Calculated properties

With r2SCAN+rVV10, we obtain for a surface O atom (bonded to H and 2 Hf, and to Ta of the adsorbate; 2.4 Å below the adsorbate-free surface's top heavy atom) beside intact adsorbed TaF5 on amorphous HfO2 with a surface OH density of 6.7 nm⁻² (θ = 0.84 nm⁻²) (remark: one small patch, and a learned potential made the glass) a r(O-H) of 0.96 Å, a shortest O–Hf bond length of 2.25 Å, a longest O–Hf bond of 2.42 Å and a r(O_surf–Ta_ads) of 2.10 Å.
Calculations on a surface O atom (bonded to H and 2 Zn; donating an H bond to O; 0.2 Å above the adsorbate-free surface's top heavy atom) beside the adsorbed product of the step OH* + HCOOH → O2CH* + H2O on hydroxylated (0001) slab of wurtzite ZnO (bridging OH: 5.6 nm⁻²) (θ = 0.92 nm⁻²) with r2SCAN+rVV10 (remark: the slab has an unscreened polarization field; the product may have lower forms) yield a r(O-H) of 0.96 Å, a shortest O–Zn bond length of 2.00 Å, a longest O–Zn bond of 2.09 Å and a H···O distance of the donated hydrogen bond of 2.12 Å.